First-principles data

* the reaction Rh(acac)3* → Rh(acac)2* + acac* on Rh(111) precovered with 5.1 O per nm², 1.57 nm² cell, acac: acetylacetonate: RPBE//rev-vdW-DF2 (remark: DFT didn't follow the whole path; the reactant is unbound in this method, so this means little) Ea from the adsorbed reactant 0.84 eV